First-principles data

- adsorbate-free Ni(111), etch step CF4(g) → CF3 (on 1 Ni) + F (on 3 Ni) (CF4 breaking its C-F bond), A = 0.83 nm² per surface cell: r²SCAN+rVV10 Bader charge of the reacting Ni atom at the transition state 0.13 e, Bader charge of the reacting C atom at the transition state 2.22 e, Bader charge of the reacting F atom at the transition state -0.66 e